Calculated properties

initially clean Mo(110) with 7.2 S atoms added per nm², recoil ejection of S from the surface, kick along the outward normal to the S atom, which has 4 S-Mo bonds to the surface and lies 0.01 Å below the highest atom, 0.84 nm² cell at 0 K, one trajectory after a recoil of 6.345 eV / r2SCAN molecular dynamics / instantaneous Ek of S in the surface-normal direction at 8.87 fs 5.01 eV / instantaneous Ek of S in the surface-normal direction at 19.83 fs 2.88 eV / instantaneous Ek of S in the surface-normal direction at 35.2 fs 1.30 eV / instantaneous Ek of S in the surface-normal direction at 53.36 fs 0.72 eV / instantaneous Ek of S in the surface-normal direction at 83.08 fs 0.40 eV